Calculated properties

With r²SCAN+SOC, we obtain for TaTcIrAl (F-43m) a density of electronic states g(E) within roughly 0.2 eV on either side of the Fermi level of 0.028 states/eV per atom.
Calculations on the (100) LaAg2Si2 surface (No. 139) (slab thickness = 4.3 Å) with hybrid DFT (HSE06) yield a density of electronic states g(E) within roughly 0.2 eV on either side of the Fermi level of 0.364 states/eV per atom.
Calculations on the (101) Sc5Co4Cu surface (No. 123) (slab thickness = 12.0 Å) with DFT (LDA) yield a density of electronic states g(E) within roughly 0.2 eV on either side of the Fermi level of 0.797 states/eV per atom.
With DFT (LDA), we obtain for the (10-10) surface of Mo2PtC (P-3m1) (10.0 Å film) a density of electronic states g(E) within roughly 0.2 eV on either side of the Fermi level of 0.721 states/eV per atom.